Calculated properties

Task: estimate the HSE06 ΔSCF result for a Si atom (bonded to 1 O at 1.66 Å and 3 Si at 2.37 to 2.61 Å; 1.4 Å from the defect's centre; 0.9 Å into the Si from the interface) at an O vacancy (charge 0; 0.4 Å into the Si from the interface) in a stack of (001)Si/SiO2 structure (model no. 3) (remark: atoms' shifts narrowly missed their lab check; one small model of the interface; the frozen core made Si's shifts 12% too large in test molecules).
Answer: defect-induced shift in the Si 2p binding energy of the same atom -0.59 eV